Relaxed structures from a DFT study of the As vacancy at the As core of the perfect 60° dislocation in GaAs (F-43m)

They can include metastable forms and reference structures, such as a clean host or a free molecule. Learned potentials proposed many of the starting structures, and made any amorphous part.

The defect in the perfect supercell (As287Ga288, charge -2, net moment 1 μB), relaxed in r2SCAN:
575
Lattice="20.8284 -19.6372 0 20.8284 19.6372 0 0 0 16.0337" pbc="T T T"
As 16.207 -13.905 0.001
As 11.577 -10.63 0.001
As 18.523 -10.634 -0.001
Ga 13.893 -9.815 0
As 13.892 -7.359 -0.001
Ga 9.257 -6.542 -0.001
Ga 16.207 -6.544 -0.001
As 16.207 -4.089 -0.001
As 30.182 -4.056 0.001
Ga 11.569 -3.27 -0.001
Ga 18.524 -3.273 -0.001
Ga 32.531 -3.167 0.005
As 18.522 -0.819 -0.002
As 25.473 -0.818 0.001
As 32.416 -0.734 0.05
Ga 20.838 -0.001 -0.001
Ga 27.792 -0.001 0.003
As 27.784 2.457 0.003
As 34.72 2.466 0.008
Ga 23.153 3.273 0
Ga 30.101 3.278 0.003
As 30.093 5.735 0.002
Ga 25.464 6.548 0
Ga 32.409 6.551 0.002
Ga 13.904 9.816 -0.001
Ga 27.774 9.823 -0.001
Ga 16.205 13.179 0
Ga 35.923 -3.31 1.938
Ga 19.66 -16.374 2.001
As 19.673 -13.914 2.003
As 26.615 -13.91 2.002
Ga 15.05 -13.089 2.004
Ga 21.986 -13.094 2.002
As 15.05 -10.632 2.005
As 21.996 -10.637 2.002
As 28.94 -10.632 2
Ga 10.42 -9.814 2.005
Ga 17.365 -9.818 2.003
Ga 24.311 -9.816 2
As 10.418 -7.358 2.004
As 17.367 -7.361 2.003
As 24.322 -7.361 2
As 31.262 -7.356 1.996
Ga 12.733 -6.542 2.004
Ga 19.683 -6.546 2.002
Ga 26.642 -6.54 1.994
Ga 33.578 -6.523 1.972
As 5.776 -4.088 1.999
As 12.73 -4.087 2.003
As 19.684 -4.092 2.002
As 26.643 -4.086 2.002
As 33.582 -4.07 2.04
Ga 8.091 -3.271 2.001
Ga 15.047 -3.271 2.003
Ga 22.002 -3.274 2.001
Ga 28.971 -3.271 1.988
As 1.134 -0.824 1.994
As 8.094 -0.816 2.002
As 15.046 -0.817 2.003
As 21.997 -0.82 2.003
As 28.943 -0.812 2.012
As 35.857 -0.833 1.984
Ga 3.447 -0.007 1.999
Ga 10.409 0.002 2.002
Ga 17.363 -0.002 2.002
Ga 24.314 -0.002 2.004
Ga 31.249 0.039 2.028
Ga 38.163 -0.023 1.989
As 38.18 2.445 2
As 3.462 2.451 2.001
As 10.413 2.456 2.002
As 17.363 2.451 2.001
As 24.31 2.454 2.004
As 31.244 2.489 2.025
Ga 5.776 3.272 2.001
Ga 12.729 3.276 2.001
Ga 19.679 3.273 2.002
Ga 26.627 3.273 2.006
Ga 33.569 3.279 2.006
As 12.733 5.728 2
As 19.678 5.725 1.999
As 26.622 5.729 2.005
As 33.563 5.737 2.01
Ga 15.052 6.541 2.003
Ga 21.992 6.548 2.002
Ga 8.102 6.551 2
Ga 28.936 6.551 2.006
As 15.056 8.988 2.003
As 21.989 9 1.998
As 28.933 9.007 2.004
Ga 10.428 9.83 1.996
Ga 17.364 9.828 1.996
Ga 24.301 9.821 2.002
As 17.358 12.274 1.989
As 24.298 12.275 1.999
Ga 19.662 13.099 1.999
Ga 26.609 13.095 2.001
As 19.621 15.549 1.964
Ga 21.939 16.357 1.987
As 20.823 -17.188 4.007
Ga 23.134 -16.369 4.007
As 16.204 -13.912 4.009
As 23.144 -13.912 4.007
Ga 18.517 -13.095 4.007
Ga 25.458 -13.091 4.006
As 11.577 -10.629 4.011
As 18.522 -10.637 4.007
As 25.466 -10.636 4.006
Ga 13.893 -9.815 4.009
Ga 20.837 -9.82 4.006
Ga 27.782 -9.815 4.004
As 13.892 -7.359 4.008
As 20.842 -7.364 4.006
As 27.788 -7.361 4.005
Ga 9.257 -6.541 4.007
Ga 16.208 -6.545 4.008
Ga 23.16 -6.546 4.004
Ga 30.107 -6.54 4.001
As 9.253 -4.086 4.007
As 16.207 -4.09 4.007
As 23.159 -4.091 4.007
As 30.101 -4.086 4.012
As 37.029 -4.09 4
Ga 4.61 -3.273 4.001
Ga 11.569 -3.27 4.007
Ga 18.525 -3.275 4.007
Ga 25.478 -3.274 4.005
Ga 32.421 -3.271 4.021
As 4.616 -0.818 4.004
As 11.569 -0.816 4.007
As 18.523 -0.822 4.006
As 25.467 -0.818 4.011
As 32.408 -0.811 4.019
As 39.332 -0.825 4.002
Ga 6.93 0 4.005
Ga 13.886 0.001 4.007
Ga 20.839 -0.003 4.007
Ga 27.785 -0.001 4.012
Ga 34.734 -0.014 3.993
Ga 41.64 -0.01 4.005
As 34.717 2.45 4.011
As 6.938 2.455 4.006
As 13.888 2.454 4.005
As 20.837 2.451 4.005
As 27.78 2.457 4.014
Ga 9.253 3.276 4.005
Ga 16.206 3.269 4.006
Ga 23.153 3.272 4.008
Ga 30.091 3.292 4.023
Ga 37.031 3.264 4.005
As 9.26 5.73 4.005
As 16.209 5.719 4.006
As 23.151 5.726 4.005
As 30.089 5.745 4.018
Ga 18.523 6.546 4.004
Ga 25.465 6.547 4.008
Ga 11.576 6.552 4.004
Ga 32.408 6.552 4.013
As 11.581 9.004 4.002
As 18.521 8.997 4
As 25.462 9.002 4.006
Ga 13.898 9.828 3.998
Ga 20.833 9.821 4.003
Ga 27.774 9.825 4.008
As 13.896 12.279 3.989
As 20.83 12.273 3.999
As 27.772 12.279 4.006
Ga 16.215 13.097 3.995
Ga 23.139 13.094 4.003
As 23.124 15.547 3.993
Ga 18.511 16.352 3.998
Ga 19.666 -16.373 6.013
As 19.673 -13.913 6.013
As 26.616 -13.909 6.011
Ga 15.049 -13.094 6.014
Ga 21.986 -13.095 6.012
As 15.049 -10.636 6.013
As 21.993 -10.638 6.011
As 28.938 -10.635 6.01
Ga 10.419 -9.812 6.014
Ga 17.364 -9.82 6.012
Ga 24.308 -9.819 6.011
As 10.417 -7.357 6.013
As 17.367 -7.363 6.012
As 24.313 -7.364 6.011
As 31.258 -7.361 6.008
Ga 12.732 -6.542 6.012
Ga 19.684 -6.547 6.011
Ga 26.63 -6.546 6.011
Ga 33.58 -6.546 6.003
As 5.773 -4.087 6.01
As 12.73 -4.087 6.012
As 19.684 -4.092 6.012
As 26.627 -4.091 6.015
As 33.573 -4.092 6.019
Ga 8.088 -3.27 6.011
Ga 15.047 -3.272 6.011
Ga 22.002 -3.275 6.013
Ga 28.945 -3.274 6.015
Ga 35.89 -3.279 6.013
As 1.148 -0.821 6.012
As 8.092 -0.815 6.011
As 15.046 -0.818 6.011
As 21.995 -0.82 6.013
As 28.941 -0.818 6.019
As 35.87 -0.821 6.017
Ga 3.458 -0.004 6.012
Ga 10.408 0.002 6.011
Ga 17.364 -0.006 6.01
Ga 24.311 -0.002 6.015
Ga 31.261 -0.001 6.023
Ga 38.186 -0.015 6.015
As 17.366 2.446 6.008
As 38.183 2.447 6.014
As 3.467 2.453 6.012
As 10.413 2.456 6.01
As 24.308 2.453 6.014
As 31.25 2.459 6.021
Ga 5.779 3.273 6.011
Ga 12.729 3.275 6.01
Ga 19.68 3.269 6.009
Ga 26.623 3.273 6.016
Ga 33.57 3.266 6.018
As 12.733 5.728 6.008
As 19.681 5.721 6.007
As 26.62 5.73 6.015
As 33.563 5.727 6.016
Ga 8.103 6.549 6.01
Ga 15.05 6.547 6.006
Ga 21.994 6.546 6.009
Ga 28.932 6.558 6.018
As 15.052 8.998 6.002
As 21.993 8.999 6.007
As 28.931 9.012 6.015
Ga 10.427 9.824 6.008
Ga 17.367 9.819 6.005
Ga 24.304 9.822 6.01
As 17.364 12.269 6.002
As 24.303 12.276 6.008
Ga 19.675 13.091 6.006
Ga 26.612 13.096 6.01
As 19.672 15.544 6.007
Ga 21.979 16.359 6.009
As 20.822 -17.189 8.019
Ga 23.133 -16.37 8.017
As 16.203 -13.914 8.018
As 23.144 -13.912 8.016
Ga 18.517 -13.096 8.018
Ga 25.457 -13.092 8.015
As 11.577 -10.632 8.017
As 18.521 -10.638 8.017
As 25.465 -10.637 8.015
Ga 13.892 -9.817 8.017
Ga 20.836 -9.82 8.017
Ga 27.782 -9.817 8.015
As 13.892 -7.361 8.016
As 20.841 -7.364 8.017
As 27.787 -7.363 8.016
Ga 9.256 -6.54 8.017
Ga 16.208 -6.545 8.016
Ga 23.159 -6.547 8.018
Ga 30.107 -6.546 8.018
As 9.252 -4.086 8.016
As 16.207 -4.09 8.016
As 23.16 -4.092 8.02
As 30.104 -4.091 8.021
As 37.034 -4.093 8.019
Ga 4.611 -3.273 8.018
Ga 11.568 -3.27 8.015
Ga 18.524 -3.275 8.017
Ga 25.479 -3.274 8.024
Ga 32.423 -3.277 8.02
As 4.616 -0.818 8.019
As 11.569 -0.816 8.015
As 18.521 -0.821 8.016
As 25.469 -0.819 8.021
As 32.413 -0.819 8.029
As 39.333 -0.827 8.025
Ga 6.93 0 8.017
Ga 13.885 0 8.014
Ga 20.838 -0.002 8.017
Ga 27.788 -0.003 8.024
Ga 34.739 -0.019 8.046
Ga 41.64 -0.011 8.02
As 34.718 2.446 8.024
As 6.938 2.455 8.016
As 13.888 2.453 8.014
As 20.836 2.452 8.016
As 27.781 2.455 8.021
Ga 9.253 3.275 8.015
Ga 16.206 3.265 8.009
Ga 23.151 3.272 8.018
Ga 30.096 3.279 8.021
Ga 37.032 3.262 8.024
As 9.26 5.728 8.015
As 16.211 5.714 8.004
As 23.149 5.727 8.016
As 30.091 5.736 8.019
Ga 11.577 6.549 8.014
Ga 18.524 6.543 8.009
Ga 25.463 6.548 8.018
Ga 32.408 6.548 8.019
As 11.582 9.001 8.012
As 18.524 8.992 8.008
As 25.461 9.003 8.016
Ga 13.901 9.821 8.009
Ga 20.835 9.82 8.011
Ga 27.773 9.826 8.019
As 13.902 12.271 8.007
As 20.835 12.271 8.01
As 27.771 12.281 8.017
Ga 16.22 13.094 8.012
Ga 23.142 13.093 8.012
As 23.128 15.547 8.023
Ga 18.514 16.349 8.018
Ga 19.659 -16.376 10.025
As 19.673 -13.915 10.022
As 26.614 -13.911 10.02
Ga 15.049 -13.093 10.024
Ga 21.985 -13.095 10.021
As 15.049 -10.635 10.021
As 21.994 -10.638 10.021
As 28.939 -10.635 10.019
Ga 10.419 -9.814 10.021
Ga 17.364 -9.819 10.021
Ga 24.31 -9.818 10.021
As 10.417 -7.358 10.02
As 17.366 -7.363 10.021
As 24.319 -7.362 10.022
As 31.262 -7.362 10.02
Ga 12.732 -6.543 10.02
Ga 19.683 -6.547 10.021
Ga 26.639 -6.544 10.026
Ga 33.585 -6.549 10.025
As 5.776 -4.088 10.023
As 12.73 -4.088 10.019
As 19.683 -4.092 10.021
As 26.644 -4.089 10.029
As 33.607 -4.094 9.995
Ga 8.09 -3.271 10.021
Ga 15.046 -3.272 10.02
Ga 22.001 -3.274 10.024
Ga 28.971 -3.274 10.039
As 1.134 -0.825 10.03
As 8.093 -0.816 10.021
As 15.045 -0.818 10.019
As 21.996 -0.82 10.022
As 28.946 -0.817 10.029
Ga 3.446 -0.007 10.024
Ga 10.408 0.001 10.02
Ga 17.362 -0.001 10.02
Ga 24.313 -0.001 10.025
Ga 31.261 0.008 10.031
Ga 38.166 -0.026 10.043
As 3.462 2.45 10.022
As 38.18 2.442 10.028
As 10.412 2.455 10.019
As 17.363 2.451 10.018
As 24.309 2.454 10.022
As 31.251 2.466 10.025
Ga 5.775 3.271 10.021
Ga 12.728 3.273 10.018
Ga 19.678 3.273 10.019
Ga 26.626 3.273 10.025
Ga 33.572 3.269 10.032
As 12.733 5.724 10.017
As 19.677 5.725 10.018
As 26.621 5.729 10.022
As 33.562 5.73 10.023
Ga 8.101 6.548 10.019
Ga 15.055 6.531 10.006
Ga 21.991 6.548 10.019
Ga 28.936 6.55 10.024
As 15.064 8.972 9.997
As 21.989 9.001 10.019
As 28.932 9.007 10.021
Ga 10.428 9.824 10.019
Ga 17.369 9.821 10.011
Ga 24.3 9.822 10.02
As 17.37 12.264 10.011
As 24.297 12.276 10.021
Ga 19.669 13.095 10.009
Ga 26.608 13.095 10.021
As 19.632 15.545 10.046
Ga 21.944 16.355 10.029
Ga 35.953 -3.325 10.099
As 35.862 -0.845 10.053
As 20.812 -17.201 12.028
Ga 23.123 -16.376 12.026
As 16.205 -13.91 12.027
As 23.142 -13.916 12.025
Ga 18.516 -13.095 12.027
Ga 25.456 -13.092 12.024
As 11.577 -10.63 12.025
As 18.523 -10.636 12.025
As 25.47 -10.635 12.024
Ga 13.892 -9.816 12.025
Ga 20.837 -9.819 12.025
Ga 27.787 -9.81 12.026
As 13.891 -7.36 12.024
As 20.842 -7.363 12.025
As 27.806 -7.355 12.028
Ga 9.257 -6.542 12.024
Ga 16.207 -6.544 12.024
Ga 23.16 -6.545 12.026
Ga 30.133 -6.535 12.04
As 9.254 -4.087 12.024
As 16.206 -4.089 12.024
As 23.163 -4.09 12.027
As 30.164 -4.077 12.042
Ga 4.604 -3.275 12.027
Ga 11.569 -3.271 12.024
Ga 18.523 -3.274 12.025
Ga 25.485 -3.274 12.033
Ga 32.504 -3.234 11.997
As 4.614 -0.82 12.027
As 11.57 -0.816 12.024
As 18.521 -0.819 12.024
As 25.472 -0.818 12.028
As 32.432 -0.782 12.029
Ga 6.928 -0.002 12.025
Ga 13.886 0.001 12.024
Ga 20.838 -0.001 12.025
Ga 27.792 -0.002 12.035
Ga 41.597 -0.028 12.034
As 6.937 2.453 12.025
As 13.888 2.454 12.023
As 20.836 2.453 12.024
As 27.784 2.456 12.029
As 34.72 2.45 12.03
Ga 9.251 3.273 12.024
Ga 16.205 3.272 12.023
Ga 23.152 3.273 12.026
Ga 30.101 3.277 12.034
Ga 37.027 3.266 12.037
As 9.259 5.726 12.023
As 16.206 5.722 12.02
As 23.149 5.728 12.024
As 30.093 5.734 12.027
Ga 11.574 6.549 12.021
Ga 25.464 6.548 12.026
Ga 32.409 6.55 12.027
Ga 18.519 6.551 12.022
As 11.585 8.997 12.02
As 18.516 9.001 12.022
As 25.46 9.002 12.024
Ga 13.911 9.791 11.996
Ga 20.826 9.827 12.021
Ga 27.773 9.823 12.025
As 13.954 12.215 11.974
As 20.819 12.276 12.024
As 27.771 12.278 12.025
Ga 23.128 13.092 12.024
Ga 16.226 13.189 11.986
As 23.119 15.546 12.03
Ga 18.344 16.304 12.034
As 39.292 -0.855 12.051
Ga 34.779 -0.019 12.124
As 36.843 -4.046 12.239
Ga 19.639 -16.392 14.029
As 19.667 -13.925 14.029
As 26.617 -13.908 14.028
Ga 15.05 -13.089 14.03
Ga 21.98 -13.1 14.028
As 15.05 -10.632 14.029
As 21.994 -10.641 14.028
As 28.95 -10.627 14.026
Ga 10.419 -9.814 14.03
Ga 17.365 -9.817 14.029
Ga 24.309 -9.818 14.028
Ga 31.269 -9.789 14.023
As 10.417 -7.359 14.029
As 17.366 -7.361 14.028
As 24.32 -7.362 14.028
As 31.335 -7.333 14.023
Ga 12.732 -6.543 14.029
Ga 19.683 -6.545 14.028
Ga 26.64 -6.542 14.029
Ga 33.708 -6.527 13.965
As 5.775 -4.089 14.028
As 12.731 -4.088 14.028
As 19.683 -4.09 14.028
As 26.654 -4.087 14.031
Ga 8.09 -3.272 14.028
Ga 15.047 -3.271 14.028
Ga 22.001 -3.273 14.029
Ga 28.985 -3.274 14.044
As 35.799 -1.093 14.047
As 1.132 -0.827 14.029
As 8.093 -0.817 14.028
As 15.046 -0.817 14.028
As 21.997 -0.819 14.029
As 28.95 -0.816 14.036
Ga 38.022 -0.076 14.033
Ga 3.443 -0.008 14.028
Ga 10.408 0.001 14.028
Ga 17.363 -0.001 14.028
Ga 24.314 -0.001 14.031
Ga 31.272 -0.003 14.047
As 3.462 2.45 14.029
As 38.162 2.41 14.032
As 10.413 2.455 14.027
As 17.363 2.452 14.027
As 24.31 2.455 14.03
As 31.256 2.461 14.034
Ga 5.775 3.272 14.028
Ga 12.729 3.276 14.027
Ga 19.678 3.274 14.028
Ga 26.627 3.273 14.032
Ga 33.576 3.276 14.034
As 12.733 5.727 14.026
As 19.677 5.727 14.026
As 26.622 5.729 14.03
As 33.562 5.735 14.031
Ga 15.05 6.548 14.025
Ga 21.99 6.55 14.028
Ga 8.105 6.554 14.027
Ga 28.937 6.551 14.031
As 15.053 8.994 14.022
As 21.987 9.002 14.026
As 28.933 9.006 14.029
Ga 17.358 9.848 14.022
Ga 24.299 9.822 14.028
As 17.333 12.289 14.017
As 24.296 12.275 14.027
Ga 19.639 13.101 14.025
Ga 26.607 13.094 14.028
As 19.611 15.549 14.023
Ga 21.924 16.353 14.027
Ga 33.613 -4.097 14.084
As 36.831 -4.043 15.838
As 20.812 -17.199 16.031
Ga 23.124 -16.374 16.031
As 23.143 -13.914 16.032
Ga 18.518 -13.092 16.032
Ga 25.457 -13.089 16.031
As 25.473 -10.632 16.031
Ga 20.838 -9.818 16.032
Ga 27.791 -9.804 16.027
As 20.843 -7.362 16.032
As 27.815 -7.348 16.025
Ga 23.16 -6.545 16.031
Ga 30.143 -6.514 16.011
As 9.254 -4.087 16.032
As 23.163 -4.09 16.032
Ga 4.604 -3.275 16.029
Ga 25.484 -3.274 16.031
As 4.615 -0.82 16.03
As 11.57 -0.816 16.032
As 39.294 -0.846 16.012
Ga 6.929 -0.001 16.031
Ga 13.886 0.002 16.032
Ga 34.771 0.003 15.95
Ga 41.601 -0.026 16.025
As 6.937 2.454 16.031
As 13.888 2.455 16.031
As 20.837 2.453 16.032
Ga 9.252 3.275 16.031
Ga 16.205 3.272 16.031
Ga 37.028 3.273 16.026
As 9.26 5.728 16.031
As 16.206 5.723 16.029
As 23.149 5.727 16.031
Ga 11.574 6.552 16.029
Ga 18.519 6.552 16.029
As 11.584 9.002 16.028
As 18.515 9.002 16.024
As 25.461 9.002 16.032
Ga 20.826 9.826 16.03
As 13.923 12.251 16.029
As 20.819 12.276 16.025
As 27.771 12.278 16.032
Ga 23.128 13.092 16.029
As 23.119 15.546 16.024
Ga 18.342 16.319 16.003
